According to r²SCAN, tin on the titanium sublattice at the γus configuration for (10-10) slip by 1/3[-12-10] in titanium (space group #194) (remark: this method probably overstates the magnetism) has a magnetic moment of Sn (on the site nearest the fault plane) of 0.02 μB and a magnetic moment of Sn (far from the fault) of 0.00 μB.